Computed values

Crystal; Space group; Case; Method; Remark; Result
Ba3SrNb2O9; P-3m1; -2.4% biaxial strain in the (0001) plane; r²SCAN; -; computed smallest direct gap 3.575 eV
V2STe3; P-3m1, no. 164; -; rVV10; -; "elastic constant C13 16.23 GPa; elastic constant C33 37.79 GPa; elastic constant C44 9.03 GPa; largest spin moment on one atom 0.973 μB; Poisson's ratio (Hill average) 0.285"
Y2MoAl3; R-3m; on the lattice of Sc2MoAl3; GGA-PBEsol; -; resistivity times mean free path, ρλ (along c) 14.64 10⁻¹⁶ Ω m²
C40 NbSi2; -; -; HSE06; without LO-TO splitting; top optical phonon 407 cm⁻¹
MoInO4; I4_1md, no. 109; -; r²SCAN; -; volume 12.0 Å³ per atom
TaMo2Ga; P4/mmm, no. 123; -; GGA-PBEsol; -; elastic Debye temperature 374.3 K
beta-NiMn; -; +4.5% uniaxial strain parallel to [111]; HISS; without LO-TO splitting; top optical phonon 262 cm⁻¹
HfZrS3Se; Pm, no. 6; ε = +2% along [001], all other strain components zero; HSE06+D3; -; "computed smallest direct gap 1.748 eV; energy relative to the unstrained cell 3.766 meV/atom; uniaxial stress, positive in tension 2.569 GPa"